compound	symmetry	case	functional	remark	result
orthorhombic Zr3MgN	#47	neutral N vacancy (VN), supercell of 30 atoms	DFT-r2SCAN	-	density of electronic states g(E) within roughly 0.4 eV on either side of the Fermi level 0.658 states/eV per atom
rhombohedral SnAg3Mg4	#166	neutral Sn vacancy (VSn), 32-site supercell, all Δμ = 0 relative to the elemental phases	DFT (LDA)	doubtful: it includes the strain energy of another functional's geometry	formation energy E_f 0.6 eV
orthorhombic W3V13	#38	Nb substitutional on W (Nb_W) (next to 12 V and 2 W), substitution level 1/6	DFT-HSE06	doubtful: it includes the strain energy of another functional's geometry	substitutional energy 0.5 eV
cubic Ga2Co21B6	#225	Fe substitutional on Co (FeCo) (next to 2 B), substitution level 1/21	DFT-PBEsol	-	density of electronic states g(E) within roughly 0.4 eV on either side of the Fermi level 1.141 states/eV per atom; degree of spin polarisation around EF -39.14 %; net spin magnetisation per cell 20.84 μB; largest local spin magnetic moment μ_spin 2.232 μB
monoclinic Zn6Ag3Au2 (001)	#12	10.0 Å thick layer	DFT-HSE06	doubtful	density of electronic states g(E) within roughly 0.2 eV on either side of the Fermi level 0.247 states/eV per atom
ZrTiTe4	P2/m	neutral Te-on-Ti antisite, 24-atom cell	optB88-vdW	-	density of electronic states g(E) within roughly 0.4 eV on either side of the Fermi level 0.449 states/eV per atom
orthorhombic InCaSrN (001)	#63	9.9 Å thick layer	DFT-PBEsol	-	surface formation energy 0.7 J/m^2
PtHf3S8	-	neutral S vacancy (VS) (site 2 of 4) in a sheet, supercell of 36 atoms	DFT-PBEsol	-	CBM depth below vacuum 4.9 eV